compound & case & method & remark & point-defect segregation energy from bulk MoSi2 (negative if exothermic) [eV] \\
\hline
diffusion of the Si self-interstitial along the coincidence interface of tetragonal MoSi2(110) with N-terminated TiN(111) & lattices matched 4:9 by surface cells, in-plane rotation 0.1°, TiN lattice strained to fit by 0.9% and 0.6% & RPBE & the same calculation in r2SCAN missed its lab check; an idealized interface & -4.94 \\